Computed values

crystal  space group  case  functional  result
Mg3IrO6  R-3  -  r²SCAN  maximum local moment m_max 1.18 μB; μ0M 0.00 T; energy by which FM order is favored over the best competing order -60 meV per magnetic atom
Ca4GeI4  C2/m  -  G0W0 with spin-orbit coupling  calculated band gap 1.69 eV
NiPS(100) surface  P213  -  the study of adsorption in HSE06 (starting from r²SCAN's structures)  DFT-HSE06 adsorption energy of atomic chlorine -0.57 eV; HSE06 adsorption energy of OH -0.54 eV; ΔE_ads(Cl) − ΔE_ads(OH) (HSE06) -0.03 eV
Hf4Cu3Sb  I4/mmm  -  r²SCAN  magnetization M 0.00 μB per atom
LiTa3Ru4  I4/mmm  (112) surface  r²SCAN  vacuum work function 3.98 eV
gadolinium titanium tantalate  Pnc2  -  r²SCAN  compression modulus 169 GPa
BiTh3N3  C2/m  -  HSE  calculated smallest direct gap 1.20 eV
RbGaC9Te2(001) surface  C2/m  -  r²SCAN+rVV10  vacuum work function 4.48 eV
Lu6Sc5BO18  Cm  -  a learned potential, on a structure that the potential relaxed and DFT didn't  volume after relaxation with a machine-learning interatomic potential instead of DFT 12.34 Å3/atom; MLFF formation energy E_form of the MLFF-optimised structure without DFT re-optimisation -3.750 eV/atom; machine-learned force field energy above the hull of competing phases (MLFF-optimised geometry, not optimised by DFT) 157 meV per atom
La2TeS2  Pnma  -  HSE06+D3  V/N 26.3 Å3/atom
ScZr2TlB5  R-3m  (0001) surface  r²SCAN  vacuum work function 4.42 eV
Y2ScPt7P3  I-4m2  -  r²SCAN  V/N 17.0 Å3/atom